DFT results

Task: estimate the HSE result for oxygen-vacancy–sulfur complex near the interface of an amorphous HfO2 film on amorphous In3GaZn2O8 (0.1 Å into the amorphous HfO2 from interface 1) (remark: one site in one model; the glass itself may hold the carrier; includes a wider rearrangement of the stack; this method missed its lab check).
Answer: (+4/+2) charge transition level above the a-In3GaZn2O8 VBM 1.51 eV and (+2/0) charge transition level above the a-In3GaZn2O8 VBM 1.59 eV

Q: What does r²SCAN give for interstitial-type H defect near the boundary of non-crystalline Al2O3 on non-crystalline In3GaZn2O8 (5.3 Å into the amorphous In3GaZn2O8 from interface 1, bonded to 1 O at charge +1, bonded to 1 In + 1 Zn at charge -1) (remark: one site in one model; one charge is only metastable; the same calculation in HSE06 missed its lab check)?
A: The (+1/-1) charge transition level above the a-In3GaZn2O8 VBM is 2.54 eV.